Simulation summary

With r2SCAN+D3(BJ)-ATM, we obtain for Na2YBiTeSe3 (Pm) a harmonic average of the effective mass of holes over crystal directions of 0.766 m0 and a ΔE_mix vs. P2/m Na2YBiSe4 and P2/m Na2YBiTe4 of 7.059 meV/atom. Calculations on Ti3Co2Cu (P4/mmm) (-3% biaxial strain in the (001) plane) with PET-OMat-S (machine-learned potential) yield an elastic strain energy of 8.760 meV/atom and a direction-averaged in-plane stress σ_ip (positive for tension) of -3.073 GPa.